DFT results

According to SCAN+rVV10, CoNiTiZn [I-4m2] has a calculated band gap Eg of 0.00 eV.
At the GGA-PBEsol level, Ge7Sn [R3] shows a density of states N(E) averaged over approximately EF ± 0.4 eV of 0.265 states/eV per atom.
At the HSE level, a neutral tungsten self-interstitial in N3WY [Cmcm] (30 atoms per supercell, pure elements as reference) (remark: doubtful: it includes the strain energy of another functional's geometry) shows an E_form of 4.54 eV.
At the r²SCAN level, substitutional vanadium on the niobium site (6-fold site) in CaNb3O6 [Immm] (substitution level 1/12) (remark: doubtful) shows a spin polarization near the Fermi level of 37.98 % and a total magnetization of the cell of 3.917 Bohr magnetons.
At the GGA-PBEsol level, substitutional iron on the gallium site (site 4 of 4) in Al3As8Ga4In [Pm] (substitution level 1/16) (remark: doubtful: the moment doesn't fit the electron count, so bands are partly filled on this k-mesh) shows a total magnetization of the cell of 4.58 Bohr magnetons and a largest on-site spin moment of 3.224 Bohr magnetons.
At the r²SCAN level, substitutional oxygen on the nitrogen site in NNi3Zn [Pm-3m] (substitution level 1/8) shows a lattice constant a of 3.736 Å, a ⟨d⟩ from the doped site to its 6 NNs of 1.906 Å and a ΔV/V (per-atom volumes) of 0.473 %.
According to HSE, the (110) surface of Ru4Pt3 [I4/mmm] (3.8 Å film) has a density of states N(E) averaged over approximately EF ± 0.2 eV of 0.910 states/eV per atom.
According to N12, Hf3In4 [P4/mbm] has a density of states N(E) averaged over approximately EF ± 0.4 eV of 0.704 states/eV per atom.